## gallium mononitride, Mn–Al complex (Mn(Ga)–Al(Ga)), charge +1, spin 3/2, about C1 symmetry, nucleus: Ga with 4 N at 1.93 to 2.00 Å, 3.19 Å from the atom with the most spin
PBEsol on HSE06 geometries results
remark: the isotropic part lacks core polarization
⁶⁹Ga isotropic hyperfine coupling: 27.2 MHz
dipolar hyperfine coupling T(⁶⁹Ga) (A∥ = A_iso + 2T): 2.04 MHz